Simulation summary

| compound | symmetry | case | method | mean distance to the nearest neighbour [Å] | distance between the film's outermost nuclei [Å] | shortest distance between two atoms [Å] |
|---|---|---|---|---|---|---|
| Li3PSe4 | I-42m | (100) surface, 8.9 Å film | DFT-PBE | 2.324 | 8.693 | 2.195 |